DFT results

When an ordered InAs0.75P0.25(0 1 0) slab (No. 25) (terminated by InAs over InP, from the bulk band edges) is calculated with DFT-HSE06, the ionization energy is 5.27 eV.
We ran DFT-r2SCAN on VSe (P63/mmc) and found that its first-neighbor distance r(V–Se) is 2.64 Å.
When Zn4P6ON12 (I-43m) is calculated with DFT-r2SCAN, the first-neighbor distance r(P–N) is 1.63 Å, the first-neighbor distance r(Zn–N) is 2.03 Å and the first-neighbor distance r(Zn–O) is 2.06 Å.
When a Ba3(BO3)P(0001) slab (No. 194) (terminated by a half layer of P over Ba) is calculated with DFT-r2SCAN, the E_surf is 0.87 J/m².